surface reaction CH3N(CH)CH2* + O* ⟶ CH3N(CH)CH* + OH* on the Mo(110) slab by rev-vdW-DF2 (remark: this method missed its lab check) → reaction barrier referenced to the separately adsorbed reactants 1.41 eV
reaction dmbd* + O* → CH3C(CH)C(CH2)CH3* + OH* on Ru(10-11), dmbd: 2,3-dimethylbutadiene by RPBE//rev-vdW-DF2 → reaction barrier referenced to the separately adsorbed reactants 1.28 eV
surface reaction CH2NC(CH3)NC* + O* ⟶ CHNC(CH3)NC* + OH* on the Rh(111) slab by r2SCAN+rVV10//rev-vdW-DF2 (remark: the same calculation in rev-vdW-DF2 missed its lab check; the slab's lower magnetic state isn't used) → reaction barrier referenced to the separately adsorbed reactants 1.12 eV
the reaction C2H2* + O* → CHC* + OH* on Ir(111) by RPBE//rev-vdW-DF2 → reaction barrier referenced to the separately adsorbed reactants 1.74 eV
conversion of adsorbed TaCl5 and adsorbed AlH2 into adsorbed TaCl4 and adsorbed AlH2Cl on Al-terminated Al3Ta(110) by r2SCAN+rVV10//rev-vdW-DF2 (remark: the same calculation in rev-vdW-DF2 missed its lab check) → reaction barrier referenced to the separately adsorbed reactants 0.04 eV